formula; space group; case; theory; remark; result
Ni₃ZnSi₂; P6/mmm; neutral antisite Zn on the Si sublattice, 36-atom cell; DFT-HSE06; -; density of states within about 0.4 eV of the Fermi energy 0.324 states/eV per atom
In2Ga3AlSb6; Pm; -; DFT-r2SCAN; -; "lattice parameter a 7.683 Å; b 4.449 Å; unit-cell parameter c 10.87 Å"
ScInS₂; R-3m; (11-20) surface plane, 5.5 Å film; DFT-HSE06; -; calculated minimum vertical band gap 1.681 eV
NaGaCl4; P212121; Cd substituting for Na, 1 in 4; TM; doubtful: it includes the strain energy of another functional's geometry; substitutional energy 3.58 eV
HfPtPd2; I4/mmm; (100) surface, 7.9 Å film; DFT-PBEsol; -; work function 4.46 eV
HfTi₂GeO₈; Pm; neutral antisite Hf on the Ti sublattice (site 2 of 2), 24-atom cell, from the pure elements; DFT (LDA); doubtful: it includes the strain energy of another functional's geometry; energy of formation -0.84 eV
ZnN₂H₄Te; P2₁; neutral H vacancy (site 4 of 4), 32-atom cell, from the pure elements; DFT (LDA); doubtful: it includes the strain energy of another functional's geometry; energy of formation 2.26 eV
Hf₄SSe₅Te₂; P3m1; -; SCAN; -; density of states within about 0.4 eV of the Fermi energy 0.187 states/eV per atom